gas-phase reaction Be(OtBu)2 → Be(OH)(OtBu) + Me2C=CH2 by r2SCAN-D4//PBE0-D3(BJ) (remark: not checked against measurements) => one-step enthalpic barrier at 298 K 234.2 kJ/mol